When tetragonal RbLa2CoO5 [#127] is calculated with r²SCAN+U, the nearest neighbours (Co–O) is 1.84 Å, the nearest neighbours (La–O) is 2.41 Å and the nearest neighbours (Rb–O) is 2.87 Å.
We ran r²SCAN+rVV10 on monoclinic BaBiAs [#11] and found that its nearest neighbours (As–As) is 2.55 Å, its nearest neighbours (Bi–Bi) is 3.04 Å and its nearest neighbours (Ba–As) is 3.44 Å.
We ran r2SCAN on Sc5Mg2Pd2In [P4/mbm] and found that its nearest neighbours (Sc–Pd) is 2.66 Å, its nearest neighbours (Sc–In) is 3.01 Å and its nearest neighbours (Mg–Pd) is 3.20 Å.
We ran r2SCAN on Mg3Pd2PtZn3 [P-62m] and found that its nearest neighbours (Mg–Pd) is 2.65 Å, its nearest neighbours (Mg–Pt) is 2.65 Å and its nearest neighbours (Pd–Zn) is 2.77 Å.